Zn2CdCl6 (C2/c, #15) by r2SCAN+rVV10 => field gradient Vzz (Cd) -7.09 ×10²¹ V/m², field gradient's asymmetry (Cd) 0.17, field gradient Vzz (Zn) -2.86 ×10²¹ V/m², field gradient's asymmetry (Zn) 0.76, quadrupole coupling size (Zn) 8.43 MHz, highest NQR line (Zn) 2.32 MHz
Sr2Ag4ZnSn3 (P-4m2) by r²SCAN => unscreened plasma energy of free electrons 4.75 eV, least unscreened plasma energy over polarisations 4.12 eV, lowest plasmon 11.02 eV, plasmonic quality −ε1/ε2 at 633 nm 0.72, sunlight absorbed by an opaque piece 35 %, daylight through a 10 nm film 39 %